hexagonal GaN, defect pair of Mn on the Ga site and Ge on the Ga site (Mn_Ga–Ge_Ga), charge +1, spin 2, about C1 symmetry, nucleus: Ga with 4 N at 1.94 to 1.97 Å, 3.18 Å from the atom with the most spin; PBEsol on HSE06 geometries; ⁶⁹Ga nuclear quadrupole coupling eQV_zz/h: 8.28 MHz; site spin magnetisation (Voronoi-cell integration): 0.013 electrons
beta-Ga2O3, defect pair of a native O interstitial and Ge on the Ga site (O_i–Ge_Ga), charge 0, spin 1/2, on the Ga site with 4 O at a mean 1.84 Å, about C1 symmetry, nucleus: Ga with 6 O at 1.93 to 2.07 Å, 2.89 Å from the atom with the most spin; HSE (remark: this charge is never the stable one); ⁶⁹Ga nuclear quadrupole coupling eQV_zz/h: -12.0 MHz; EFG asymmetry parameter η: 0.45; site spin magnetisation (Voronoi-cell integration): -0.004 electrons; s-orbital spin population in the atom's PAW sphere: -0.001 electrons; spin-up minus spin-down p occupation in the atom's PAW sphere: -0.003 electrons; d-orbital spin population in the atom's PAW sphere: -0.001 electrons